1. O vacancy occupied by a single H atom in amorphous In-Ga-Zn-O (In:Ga:Zn = 1:2:1), +1 charge state, H–Ga and H–Zn bond lengths 1.64 and 1.86 Å, shortest H···O distance 2.81 Å: r2SCAN (remark: a learned potential made the glass; this method's wavenumbers just missed their lab check) highest harmonic wavenumber of H 1633 cm-1, Bader charge of H -0.45 e
2. Ir (space group Fm-3m), intrinsic SF on (111), in-plane biaxial strain of +2% (positive = tensile): r2SCAN (remark: rough) expansion normal to the fault -0.01 Å
3. amorphous In-Ga-Zn oxide (In:Ga:Zn = 4:2:3), O atom (bonded to 3 In and 1 Zn; 3.03 Å from the defect) at an O vacancy holding one H (charge -1; as H on metal; the missing O was bonded to 2 In and 2 Ga; nearest metals In at 1.5 Å, Zn at 1.7 Å, In at 2.3 Å, Ga at 2.8 Å and Ga at 3.7 Å): r2SCAN (remark: such values missed their lab check; a learned potential made the glass; metals trap two of the electrons, and in HSE06 such forms are almost never as stable as charge +1; the sign means little, as η is near 1) quadrupole coupling C_Q of ¹⁷O -1.77 MHz, field-gradient asymmetry η 0.93
4. 2H-WSe2, substitutional C impurity at the W site (C_W), dopant-favourable growth limit, (Δμ_C, Δμ_W) = (0, -1.83) eV with respect to the elements: r2SCAN+rVV10 with HSE06 band edges (remark: the defect may not keep this charge in a larger cell; an unsure finite-size correction; not checked against measurements) formation energy with Fermi level at valence band top (charge -4) 10.95 eV
5. loss of H⁺ from C2H7NO to give C2H6NO⁻ in water, ligand, in any protonation state: ethanolamine: r2SCAN-D4/SMD//B3LYP-D4 with no outer waters and a literature proton hydration energy (remark: the same calculation in ωB97M-V/SMD missed its lab check; the method's mean absolute error on like measurements is 3.4 log units) pKa at 25 °C 24.9
6. Zn and Hf co-doped wurtzite GaN (16.7% and 16.7% of cation sites, respectively), σ = 0, single SQS configuration, Ga32Zn8Hf8N48: r2SCAN (remark: not checked against measurements) static permittivity perpendicular to c (at fixed strain) 10.79, static permittivity along c (at fixed strain) 13.39
7. diamond-cubic Ge (space group Fd-3m), Re on Ge's site, charge -1, no free-carrier scattering, 1e20 defects/cm³: PBEsol (partly with r2SCAN force constants) + T-matrix and Boltzmann transport (remark: the same calculation in r2SCAN missed its lab check on dopants that give free carriers; the host's gap nearly or wholly closes in this functional) mean phonon-defect scattering rate from the mass change alone (0.5 THz) 0.037 ns⁻¹, mean phonon-defect scattering rate from the mass change alone (1 THz) 0.97 ns⁻¹, mean phonon-defect scattering rate from the mass change alone (1.5 THz) 25 ns⁻¹, mean phonon-defect scattering rate from the mass change alone (2 THz) 40 ns⁻¹, mean phonon-defect scattering rate from the mass change alone (3 THz) 20 ns⁻¹, mean phonon-defect scattering rate from the mass change alone (4 THz) 13 ns⁻¹
8. HfO2 in the polar orthorhombic Pca2_1 phase, (001) thin film, -3% biaxial misfit strain, collective polarization reversal with O²⁻ moving across the cation layers, via space group Pbcm: HSE06 on r2SCAN+rVV10 geometries computed band gap (at the transition state) 5.62 eV
9. gaseous ZrCpCl⁺, doublet, cation of: chloro(cyclopentadienyl)zirconium: ωB97X-D3(BJ) shortest Zr-C distance (center to ligand) 2.365 Å, longest Zr-C distance (center to ligand) 2.473 Å, Zr-Cl distance 2.330 Å, Cl-Zr-Cp angle 172 degrees
10. a-SiO2 with a surface OH coverage of 4.1 per nm², reaction O-H* + BCl3 → O-BCl2* + HCl, at a gas pressure of 10 Pa, in a 1.45 nm² simulation cell: transition-state theory on ωB97M-V//r2SCAN+rVV10 (remark: r2SCAN+rVV10 missed its lab check on sticking probabilities; one patch of a glass that a learned potential made; the slab has a lower form) Arrhenius activation energy of the reaction from the adsorbed state (250 °C) 0.33 eV, log10 of the rate constant of the reaction from the adsorbed state in s⁻¹ (250 °C) 9.8, log10 of the reverse rate constant in s⁻¹ (250 °C) 7.6, log10 of the reaction probability per collision (250 °C) -0.5
11. CaAg2 (space group Imma), r²SCAN geometry, a < b < c setting: r2SCAN + Boltzmann transport with a constant mean free path (remark: this method missed its lab check) ordinary weak-field Hall coefficient at 295 K (negative if electron-like) (field along a) -7.36 ×10⁻¹⁰ m³/C, ordinary weak-field Hall coefficient at 295 K (negative if electron-like) (field along b) -2.14 ×10⁻¹⁰ m³/C, ordinary weak-field Hall coefficient at 295 K (negative if electron-like) (field along c) -2.92 ×10⁻¹⁰ m³/C, ordinary weak-field Hall coefficient at 295 K (negative if electron-like) (averaged over directions) -4.14 ×10⁻¹⁰ m³/C
12. gas-phase reaction AlEt3(NHMe2) → AlEt3 + HNMe2: a collision-limit estimate on CCSD(T)//PBE0-D3(BJ) (remark: not checked against measurements) log10 of an upper bound on the high-pressure rate constant in s⁻¹ (200 °C) 5.8, log10 of an upper bound on the high-pressure rate constant in s⁻¹ (300 °C) 8.1, log10 of an upper bound on the high-pressure rate constant in s⁻¹ (400 °C) 9.6
13. reaction SiH2(GeH3)-GeH3 + HF + CH3COOH (aq, Si-Ge cleavage, SiGe cluster model), microsolvated by 3 additional H2O, c(preassociated etchant) = 1 mol/L, associative path: ωB97M-V/C-PCM//B3LYP-D4 (remark: this method missed its lab check; the change with temperature is unreliable; ωB97M-V's barriers for Ge and SiGe are far above those from measured etch rates) log10 of the Eyring rate per bond in s⁻¹ (80 °C, 1 mol/L of preassociated etchant) -4.5
14. splitting of surface-bound N2H4 into 2 surface-bound NH2 fragments on the (0001) face of ruthenium already carrying 5.9 NH per square nanometer, in-plane cell area 1.02 nm²: RPBE//rev-vdW-DF2 (remark: not checked against measurements; the layer rearranges into a lower form than its reference) reaction energy (each species adsorbed separately) -1.65 eV
15. S migration along the Σ5 (210)[001] symmetric tilt grain boundary in fcc Cu: PBEsol (remark: the same calculation in r2SCAN missed its lab check) segregation energy from its most stable site in bulk Cu (negative if bound) -1.07 eV
16. hafnon (HfSiO4), substitutional Nb impurity at the Hf site (Nb_Hf): HSE06 (remark: this method missed its lab check) highest stable charge 1 e, lowest stable charge -1 e